First-principles data

Task: estimate the PET-OMat-S (machine-learned potential) result for Ge3SSeTe (space group P3m1, No. 156).
Answer: compression modulus 34 GPa

Q: What does DFT-PBEsol give for ordered Hg0.5Zn0.5S0.5Se0.5 (space group P3m1, No. 156)?
A: The lattice parameter along the a axis is 4.024 Å, the c is 6.785 Å, the ρ is 6.580 g/cm^3, the nearest-neighbor distance averaged over all atoms is 2.441 Å, the shortest S nearest-neighbour distance is 2.411 Å and the maximum distance from S to its first-shell neighbors is 2.504 Å.